{"compound": "Zr3GeO7", "space_group": "C2/c, no. 15", "method": "DFT (r2SCAN)", "total magnetic moment per atom [μB per atom]": 0.00}
{"compound": "Ni7Ag24SrF48", "space_group": "P-1, no. 2", "method": "r²SCAN+U", "total magnetic moment per atom [μB per atom]": 0.07}
{"compound": "Au4Re3Ta6Ti2Hf4", "space_group": "Cmmm, no. 65", "method": "DFT (PBEsol)", "total magnetic moment per atom [μB per atom]": 0.00}
{"compound": "PtTa2Se6", "space_group": "Cc, no. 9", "method": "r²SCAN+rVV10", "total magnetic moment per atom [μB per atom]": 0.00}
{"compound": "GaNiLi2", "space_group": "F-43m, no. 216", "method": "DFT (PBEsol)", "total magnetic moment per atom [μB per atom]": 0.00}
{"compound": "LaBaTe2", "space_group": "R-3m, no. 166", "method": "r²SCAN+rVV10", "total magnetic moment per atom [μB per atom]": 0.00}
{"compound": "NbTi8Si15O47N", "space_group": "P1, no. 1", "method": "DFT (r2SCAN)", "total magnetic moment per atom [μB per atom]": 0.00}
{"compound": "Ir4Fe3Li", "space_group": "P4/mmm, no. 123", "method": "DFT (r2SCAN)", "total magnetic moment per atom [μB per atom]": 0.00}
{"compound": "In2O3", "space_group": "R-3, no. 148", "method": "hybrid DFT (HSE06)", "total magnetic moment per atom [μB per atom]": 0.00}
{"compound": "CoSc2Ge6", "space_group": "Cmce, no. 64", "method": "DFT (r2SCAN)", "total magnetic moment per atom [μB per atom]": 0.00}
{"compound": "SrAs", "space_group": "P-62m, no. 189", "method": "DFT (r2SCAN)", "total magnetic moment per atom [μB per atom]": 0.00}
{"compound": "NbNaO2", "space_group": "P-6m2, no. 187", "method": "DFT (r2SCAN)", "total magnetic moment per atom [μB per atom]": 0.00}
{"compound": "GeV2MoO10", "space_group": "P4/n, no. 85", "method": "r²SCAN+U", "total magnetic moment per atom [μB per atom]": 0.00}
{"compound": "GaLiRb2As2", "space_group": "Ibam, no. 72", "method": "HSE06+D3", "total magnetic moment per atom [μB per atom]": 0.00}
{"compound": "MgMoO3", "space_group": "P-1", "method": "r²SCANh", "total magnetic moment per atom [μB per atom]": 0.00}
{"compound": "MgSb2Te2", "space_group": "R-3m, no. 166", "method": "r²SCAN+rVV10", "total magnetic moment per atom [μB per atom]": 0.00}
{"compound": "EuMg3B8F32", "space_group": "P-1, no. 2", "method": "r²SCAN+rVV10", "remark": "the magnetic order is undecided", "total magnetic moment per atom [μB per atom]": 0.16}
{"compound": "ZrIBr2", "space_group": "Pmmn", "method": "r²SCAN+rVV10", "total magnetic moment per atom [μB per atom]": 0.00}
{"compound": "Cu2AcSi2", "space_group": "I4/mmm, no. 139", "method": "DFT (r2SCAN)", "total magnetic moment per atom [μB per atom]": 0.00}
{"compound": "Bi3CuZr2", "space_group": "P-4m2, no. 115", "method": "DFT (r2SCAN)", "total magnetic moment per atom [μB per atom]": 0.00}
{"compound": "SrPt4P6", "space_group": "R-3", "method": "DFT (r2SCAN)", "total magnetic moment per atom [μB per atom]": 0.00}
{"compound": "HfSc2S4", "space_group": "Cmmm, no. 65", "method": "DFT (PBEsol)", "total magnetic moment per atom [μB per atom]": 0.00}
{"compound": "PdSr4Se3", "space_group": "Cmcm, no. 63", "method": "r²SCAN+rVV10", "total magnetic moment per atom [μB per atom]": 0.00}
{"compound": "InCd8Ni9Mn3", "space_group": "Pm, no. 6", "method": "DFT (r2SCAN)", "remark": "the magnetic order is undecided", "total magnetic moment per atom [μB per atom]": 0.73}
{"compound": "Sn4ZrAl2O13", "space_group": "P2/m, no. 10", "method": "hybrid DFT (HSE06)", "total magnetic moment per atom [μB per atom]": 0.00}
{"compound": "Ta2Ti4C4As3", "space_group": "P-6m2, no. 187", "method": "DFT (r2SCAN)", "total magnetic moment per atom [μB per atom]": 0.00}
{"compound": "Sc13N15", "space_group": "P4/mmm, no. 123", "method": "DFT (r2SCAN)", "total magnetic moment per atom [μB per atom]": 0.00}
{"compound": "CoIr3", "space_group": "I4/mmm", "method": "DFT (r2SCAN)", "total magnetic moment per atom [μB per atom]": 0.66}
{"compound": "Nb4BS4", "space_group": "I4/mcm, no. 140", "method": "DFT (r2SCAN)", "total magnetic moment per atom [μB per atom]": 0.00}
{"compound": "MgS", "space_group": "P4/m", "method": "DFT (r2SCAN)", "total magnetic moment per atom [μB per atom]": 0.00}
{"compound": "TaLaCa2O6", "space_group": "R3, no. 146", "method": "DFT (r2SCAN)", "total magnetic moment per atom [μB per atom]": 0.00}
{"compound": "Pt3Al7", "space_group": "Im-3m", "method": "DFT (r2SCAN)", "total magnetic moment per atom [μB per atom]": 0.00}